First-principles data

GGA-PBEsol run on TaNb2Mo2W6 intermetallic [Cm] finished: calculated VBM–CBM gap = 0.00 eV
DFT-LDA run on barium palladium antimonide BaPd2Sb2 [I4/mmm] finished: density of states within about 0.2 eV of the Fermi energy = 0.398 states/eV per atom